Simulation summary

According to harmonic transition-state theory on optB88-vdW//rev-vdW-DF2, the reaction Rh(EtCp)(cod)* → Rh(cod)* + (EtCp)* on Rh(211) precovered with 7.9 O per nm² (1.78 nm² cell, cod: 1,5-cyclooctadiene) (remark: the same calculation in rev-vdW-DF2 missed its lab check on clean surfaces' barriers; may be too fast, as any rise to the separated fragments isn't counted) has a base-10 logarithm of the forward reaction rate constant in s⁻¹ at 200 °C of 2.9, a base-10 logarithm of the forward reaction rate constant in s⁻¹ at 300 °C of 4.7 and a base-10 logarithm of the forward reaction rate constant in s⁻¹ at 400 °C of 5.9.
At the harmonic transition-state theory on RPBE//rev-vdW-DF2 level, the reaction Ir(CH2CHCHCH2)(Cp)* → Ir(cyclo[CCHCHCHCH])(CH2CHCHCH2)* + H* on Ir(111) precovered with 7.4 O per nm² (supercell area of 1.61 nm²) (remark: may be too fast, as any rise to the separated fragments isn't counted; the reactant is unbound in this method, so this means little) shows a base-10 logarithm of the forward reaction rate constant in s⁻¹ at 200 °C of 8.4, a base-10 logarithm of the forward reaction rate constant in s⁻¹ at 300 °C of 9.3 and a base-10 logarithm of the forward reaction rate constant in s⁻¹ at 400 °C of 10.0.
At the harmonic transition-state theory on RPBE//rev-vdW-DF2 level, the reaction RuF5* → RuF4* + F* on Ru(0001) precovered with 15.7 Zn per nm² (1.02 nm² cell) (remark: an adsorbed state may be short-lived; it may split as it lands; may be too fast, as any rise to the separated fragments isn't counted) shows a base-10 logarithm of the forward reaction rate constant in s⁻¹ at 200 °C of 7.5, a base-10 logarithm of the forward reaction rate constant in s⁻¹ at 300 °C of 8.2 and a base-10 logarithm of the forward reaction rate constant in s⁻¹ at 400 °C of 8.7.
At the harmonic transition-state theory on rev-vdW-DF2 level, CH$_3$C(CH$_2$)NCHCHN* → CH$_2$C(CH$_2$)NCHCHN* + H* on the Al-terminated NiAl(100) surface (remark: this method missed its lab check on barriers) shows a base-10 logarithm of the forward reaction rate constant in s⁻¹ at 200 °C of 2.6, a base-10 logarithm of the forward reaction rate constant in s⁻¹ at 300 °C of 4.3, a base-10 logarithm of the forward reaction rate constant in s⁻¹ at 400 °C of 5.6 and a log10 of the reverse rate constant in s⁻¹ at 300 °C, per site at unit coverages of -0.3.
At the harmonic transition-state theory on rev-vdW-DF2 level, the splitting of surface-bound N$_2$H$_4$ into 2 surface-bound NH$_2$ fragments on the (321) face of molybdenum already carrying 1.2 C$_6$H$_6$ per square nanometer (supercell area of 1.67 nm²) (remark: this method missed its lab check on clean surfaces' barriers; no saddle was found on the path) shows a base-10 logarithm of the forward reaction rate constant in s⁻¹ at 200 °C of 12.3, a base-10 logarithm of the forward reaction rate constant in s⁻¹ at 300 °C of 12.5, a base-10 logarithm of the forward reaction rate constant in s⁻¹ at 400 °C of 12.7 and a log10 of the reverse rate constant in s⁻¹ at 300 °C, per site at unit coverages of -19.2.
According to harmonic transition-state theory on optB88-vdW//rev-vdW-DF2, the reaction Ru(dmbd)(CO)3* → Ru(CO)3* + dmbd* on Al-terminated RuAl(100) precovered with 1.2 dmbd per nm² (1.61 nm² cell, dmbd: 2,3-dimethylbutadiene) (remark: the same calculation in rev-vdW-DF2 missed its lab check on clean surfaces' barriers; may be too fast, as any rise to the separated fragments isn't counted) has a base-10 logarithm of the forward reaction rate constant in s⁻¹ at 200 °C of 6.7, a base-10 logarithm of the forward reaction rate constant in s⁻¹ at 300 °C of 7.9 and a base-10 logarithm of the forward reaction rate constant in s⁻¹ at 400 °C of 8.8.